Computed values

monoclinic Al2 Cu2 Hg1 Te8 Zn3 in C2, H interstitial / r2SCAN, against HSE06's band edges / donor energy level below the bottom of the conduction band 0.96 eV / acceptor CTL w.r.t. VBM 0.82 eV / deepest defect level measured from the nearest band edge 0.82 eV / H⁺ interstitial formation energy at the valence band edge 1.13 eV